Q: What does r2SCAN+U give for Li2PbCuF8 (Cmmm, orthorhombic)?
A: The mean Bader charge (Li) is 0.93 e, the mean Bader charge (Pb) is 2.50 e, the mean Bader charge (Cu) is 1.45 e and the mean Bader charge (F) is -0.73 e.